Simulation summary

When Ge₃C [R3m] (at p = 8 GPa) is calculated with DFT-PBE, the (V − V0)/V0 is -8.056 %.
We ran DFT-PBEsol on Ga₅P₄As [R3m] (at p = 2 GPa) and found that its (V − V0)/V0 is -2.292 %.
When AlBN₂ [P3̄m1] (at p = 2 GPa) is calculated with PBE+D3(BJ), the (V − V0)/V0 is -6.368 %.
We ran DFT-PBEsol on titanium aluminide [P6̄m2] (at p = 8 GPa) and found that its (V − V0)/V0 is -6.242 %.